First-principles data

- Fe4Ni3 (space group R3m): EAM (force field) G_Hill 51.38 GPa, Young's modulus (Voigt–Reuss–Hill average) 139.8 GPa, Poisson's ratio (Hill) 0.360, polycrystalline longitudinal sound velocity 5.217 km/s, v_t (polycrystal) 2.438 km/s, θ_D from elastic constants 367.9 K
- K2AgSb (space group Cmcm): r²SCAN G_Hill 9.90 GPa, Young's modulus (Voigt–Reuss–Hill average) 25.42 GPa, Poisson's ratio (Hill) 0.283, polycrystalline longitudinal sound velocity 2.964 km/s, v_t (polycrystal) 1.629 km/s, θ_D from elastic constants 166.5 K
- Pd2AuAgSn4 (space group P-3m1): SevenNet-l3i5 (machine-learned potential) G_Hill 13.34 GPa, Young's modulus (Voigt–Reuss–Hill average) 37.78 GPa, elastic constant C11 87.54 GPa, elastic constant C12 75.11 GPa, elastic constant C13 59.74 GPa, elastic constant C33 111.5 GPa
- Ga12Sn3Sb6TeS2 (space group Fmm2): MACE-MPA-0+D3(BJ) (machine-learned potential) G_Hill 19.39 GPa, Young's modulus (Voigt–Reuss–Hill average) 51.61 GPa, ω_max(Γ) of the simulation cell 234.4 1/cm, enthalpy of mixing ΔH_mix from the Fmm2 end members Ga4SnSb2Te and Ga4SnSb2S -6.338 meV/atom, Poisson's ratio (Hill) 0.331, polycrystalline longitudinal sound velocity 3.793 km/s
- In6NSbP2As2 (space group Cm): PET-MAD-S 1.6 (machine-learned potential) G_Hill 26.78 GPa, Young's modulus (Voigt–Reuss–Hill average) 70.14 GPa, ω_max(Γ) of the simulation cell 469.7 1/cm, enthalpy of mixing ΔH_mix from the Cm end members In6NP3As2 and In6NSb3As2 17.38 meV/atom, Poisson's ratio (Hill) 0.310, Vickers hardness (empirical model) 4.043 GPa
- ordered Sn0.25Si0.75Se2 (space group C2): HSE G_Hill 13.39 GPa, Young's modulus (Voigt–Reuss–Hill average) 32.69 GPa, Poisson's ratio (Hill) 0.220, polycrystalline longitudinal sound velocity 3.027 km/s, v_t (polycrystal) 1.813 km/s, θ_D from elastic constants 195.9 K
- LiFePb2O6 (space group R3): SevenNet-0 (machine-learned potential) G_Hill 40.41 GPa, Young's modulus (Voigt–Reuss–Hill average) 102.5 GPa, elastic constant C11 148.9 GPa, elastic constant C12 65.52 GPa, elastic constant C13 37.36 GPa, elastic constant C33 103.6 GPa
- CrFe3Ir4 (space group I4/mmm): PET-OMat-S (machine-learned potential) G_Hill 189.2 GPa, Young's modulus (Voigt–Reuss–Hill average) 448.2 GPa, elastic constant C11 386.2 GPa, elastic constant C12 131.2 GPa, elastic constant C13 167.8 GPa, elastic constant C33 432.5 GPa
- Ga2AlBAs4 (space group Cm): PET-OMat-S (machine-learned potential) G_Hill 47.49 GPa, Young's modulus (Voigt–Reuss–Hill average) 117.1 GPa, Poisson's ratio (Hill) 0.233, Vickers hardness (empirical model) 7.171 GPa, polycrystalline longitudinal sound velocity 5.377 km/s, v_t (polycrystal) 3.174 km/s
- Au8ZnAl2 (space group P-1): PET-OMAD-S (machine-learned potential) G_Hill 21.80 GPa, Young's modulus (Voigt–Reuss–Hill average) 62.17 GPa, Poisson's ratio (Hill) 0.426, polycrystalline longitudinal sound velocity 3.313 km/s, v_t (polycrystal) 1.190 km/s, θ_D from elastic constants 157.7 K
- Ag5Cu2 (space group R-3m): PET-OMat-S (machine-learned potential) G_Hill 25.87 GPa, Young's modulus (Voigt–Reuss–Hill average) 71.25 GPa, elastic constant C11 143.3 GPa, elastic constant C12 81.56 GPa, elastic constant C13 68.48 GPa, elastic constant C33 147.9 GPa
- Rh4Pt5 (space group I4/mmm): PET-MAD-S 1.6 (machine-learned potential) G_Hill 91.03 GPa, Young's modulus (Voigt–Reuss–Hill average) 241.9 GPa, elastic constant C11 363.0 GPa, elastic constant C12 160.1 GPa, elastic constant C13 186.1 GPa, elastic constant C33 328.7 GPa
- ordered In0.6Al0.4P0.2Sb0.8 (space group Cm): MACE-MPA-0 (machine-learned potential) G_Hill 21.02 GPa, Young's modulus (Voigt–Reuss–Hill average) 55.07 GPa, Poisson's ratio (Hill) 0.310, Vickers hardness (empirical model) 3.173 GPa, polycrystalline longitudinal sound velocity 3.940 km/s, v_t (polycrystal) 2.066 km/s
- Mg3CoF8 (space group C2/m): MACE-MPA-0 (machine-learned potential) G_Hill 46.68 GPa, Young's modulus (Voigt–Reuss–Hill average) 119.5 GPa, Poisson's ratio (Hill) 0.280, polycrystalline longitudinal sound velocity 6.731 km/s, v_t (polycrystal) 3.721 km/s, θ_D from elastic constants 544.5 K
- MnFeCo4Ni4 (space group Pmm2): SevenNet-0 (machine-learned potential) G_Hill 64.35 GPa, Young's modulus (Voigt–Reuss–Hill average) 168.9 GPa, ω_max(Γ) of the simulation cell 280.4 1/cm, enthalpy of mixing ΔH_mix from the Pmmm end members MnFe5Ni4 and MnCo5Ni4 24.27 meV/atom, Poisson's ratio (Hill) 0.312, polycrystalline longitudinal sound velocity 5.124 km/s
- Ta8AgAu3 (space group P1): EAM (force field) (remark: doubtful: it relaxed to a cell whose proportions differ from the given one's by over 8%) G_Hill 48.57 GPa, Young's modulus (Voigt–Reuss–Hill average) 132.4 GPa, ω_max(Γ) of the simulation cell 160.2 1/cm, enthalpy of mixing ΔH_mix from the C2/m end members Ta2Au and Ta2Ag -4.695 meV/atom, Poisson's ratio (Hill) 0.363, polycrystalline longitudinal sound velocity 3.733 km/s